rev-vdW-DF2 gives the band of the antisymmetric Hf-Cl stretch of Cl bonded to Hf (one mode per cell) at the reacting site after the step O-H* + O-HfCl3* → (O)2HfCl2* + HCl (earlier: HfCl4 binds at O-H and loses Cl as HCl) on dimerized Si(100)-(2×1) slab with one Si–OH and one Si–H bond per dimer (all Si–OH on the same side of the row) (1.2 nm² per periodic cell) (remark: not checked against measurements; the product may have lower forms) an IR intensity per cell with the field normal to the surface of 8.5 km/mol.
GGA-PBEsol predicts that the band of the bend of OH bonded to Si (mixed with the Si-O stretch of OH bonded to Si; motion of the slab's own bonds; the higher in wavenumber of 2 such; 4 modes per cell) at the reacting site before the step O-SiMe3* + AlCl3 → O-AlCl2* + SiMe3Cl (earlier: SiMe3(NMe2) binds at O-H and loses NMe2 as HNMe2) on α-cristobalite SiO2(101) with a single-silanol density of 4.9 nm⁻² (1.6 nm² per periodic cell) (remark: not checked against measurements; rough, from few k-points) has an integrated IR absorption intensity per cell, summed over both in-plane polarisations of 330 km/mol.
GGA-PBEsol predicts that the band of the bend of NH bonded to two Si (mixed with the antisymmetric Si-N stretch of NH bonded to two Si; the lower in wavenumber of 2 such; one mode per cell) at the reacting site after the step Ru(dmbd)(CO)3 → Ru(dmbd)(CO)2* + CO (dmbd = 2,3-dimethylbutadiene) on β-Si3N4(0001) with 6.0 NH2 and 6.0 NH per nm² (1.5 nm² cell) (remark: not checked against measurements; the product may have lower forms) has an IR intensity per cell with the field normal to the surface of 10 km/mol.
rev-vdW-DF2 predicts that the band of the Hf-O stretch of O bonded to two Hf (mixed with the antisymmetric Hf-O stretch of O bonded to four Hf; one mode per cell) at the reacting site after the step O-H* + Hf(OMe)4 → O-Hf(OMe)3* + MeOH on hydroxylated monoclinic HfO2(-111) slab carrying 2.3 bridging and 2.3 terminal OH groups per square nanometer (1.3 nm² per periodic cell) (remark: not checked against measurements; the product may have lower forms) has an IR intensity per cell with the field normal to the surface of 39 km/mol.